Calculated properties

Calculations on the H-doped Σ5 (310)[001] symmetric tilt grain boundary in bcc W (interstitial, 3.15 solute atoms per nm²) with r2SCAN + Landauer transport (remark: this method missed its lab check on pure metals' clean boundaries; may not be converged) yield a change in specific resistance relative to the clean grain boundary of -0.040 fΩ m², an area-specific resistance of 1.09 fΩ m², a R̄ of 48.8 % and an area-normalized Landauer conductance of 0.4461 ×10¹⁵ S/m².